Benchmark for hexagonal YGaO3 (P63cm)

Lattice constant a
- lab: 6.065 Å (high-temperature hexagonal, LuMnO3 type, quenched from 1950 C)
- calculated, DFT (PBEsol): 6.037 Å
- calculated, r2SCAN meta-GGA: 6.052 Å
- calculated, HSE06 hybrid DFT: 6.05 Å

Lattice constant c
- lab: 11.615 Å (high-temperature hexagonal, LuMnO3 type, quenched from 1950 C)
- calculated, DFT (PBEsol): 11.6 Å
- calculated, HSE06 hybrid DFT: 11.6 Å
- calculated, r2SCAN meta-GGA: 11.62 Å